Simulation summary

We ran mBEEF on Si7C (Pmm2) (+2.4% uniaxial strain along [010]) and found that its volume per atom is 17.3 Å³ per atom.
When Ag2Rh5 (I4/mmm) is calculated with PBEsol, the lowest zone-center optical phonon frequency (negative if imaginary) is 70.14 cm⁻¹.